Computed values

crystal & case & method & remark & molecular adsorption energy (negative if bound) [eV] \\
\hline
clean copper (111) surface & (cyclopentadienyl)tris(dimethylamido)hafnium adsorbed on a full inhibitor layer of butyl(dimethylamino)dimethylsilane (bound by SiMe2(nBu)(NMe2) → SiC8H20N* + ½ H2; 1.3 per nm²), less one molecule per cell,, lateral cell area: 1.48 nm² & r2SCAN+rVV10 & not checked against measurements & -1.28 \\